Q: What does HSE give for a Li dopant on a Ga site (Li_{Ga}) in wurtzite GaN (space group #186) (charge -1, spin 1/2, about C3v symmetry, nucleus: Li with 3 N at 1.96 Å, part of the defect, 2.45 Å from the atom with the most spin)?
A: The ⁷Li principal hyperfine coupling constant of smallest magnitude is -1.58 MHz, the intermediate-magnitude principal value of the ⁷Li hyperfine tensor is -8.97 MHz and the largest-magnitude principal value of the ⁷Li hyperfine tensor is -8.97 MHz.